Computed values

[PBEsol on r2SCAN+rVV10 geometries] a shorted capacitor of wurtzite Al0.67Sc0.33N (0001) on Pt(111) and under Ti-ended TiN(111), 8 cation planes thick, ordered alloy with zigzag chains of the rarer cation, fcc Pt and rock-salt TiN strained to fit the film, abrupt single-domain model, polarized toward the top interface (remark: not checked against measurements; the top electrode is strained by up to 5.6%): through-thickness electric field in the film (positive along P, negative against it) = -0.8 MV/cm